- CH2CO adsorbed on the Ni(111) surface: rev-vdW-DF2 nearest surface Ni distance from adsorbate C 1.90 Å, nearest surface Ni distance from adsorbate O 1.99 Å, longest C-H bond length in the adsorbate 1.12 Å, intramolecular C–C bond length of the adsorbed species 1.44 Å, adsorbate C–O bond length 1.27 Å